Ga2O3 in C2/m, β-gallia-type structure, axes b < c < a, β = 104°, in uniaxial strain normal to (010), lateral lattice held by DFT (PBEsol) (remark: not checked against measurements; in r2SCAN an instability sets in before the peak) -> theoretical strength in uniaxial strain, taken at the first true-stress peak 32.2 GPa, engineering strain at the peak of the tensile stress–strain curve 21 %
boron monoarsenide (BAs) in F-43m, no. 216, under uniaxial strain perpendicular to (100), in-plane lattice parameters fixed by RPBE (remark: not checked against measurements) -> theoretical strength in uniaxial strain, taken at the first true-stress peak 44.8 GPa, engineering strain at the peak of the tensile stress–strain curve 33 %
gallium(III) antimonide (GaSb) in F-43m, no. 216, under uniaxial strain perpendicular to (111), in-plane lattice parameters fixed by DFT (PBEsol) (remark: not checked against measurements) -> theoretical strength in uniaxial strain, taken at the first true-stress peak 9.55 GPa, engineering strain at the peak of the tensile stress–strain curve 16.5 %
aluminium arsenide (AlAs) in F-43m, no. 216, under uniaxial strain perpendicular to (111), in-plane lattice parameters fixed by RPBE (remark: not checked against measurements) -> theoretical strength in uniaxial strain, taken at the first true-stress peak 11.8 GPa, engineering strain at the peak of the tensile stress–strain curve 15 %